Simulation summary

binary-encounter-Bethe (BEB) theory on Hartree-Fock orbitals with an ωB97M-V threshold predicts that gaseous ZrF(OH)3 (name: fluorotrihydroxozirconium) (remark: not checked against measurements; Hartree-Fock's electronic state may differ from DFT's) has a total electron-impact ionization cross section at 100 eV of 9.79 Å², a total electron-impact ionization cross section at 200 eV of 8.62 Å², a total electron-impact ionization cross section at 500 eV of 5.50 Å² and a total electron-impact ionization cross section at 1000 eV of 3.45 Å².